Computed values

DFT-HSE06 gives MoW3Os2Te8 in P1 a mean distance from W to its 9 nearest neighbours of 2.736 Å.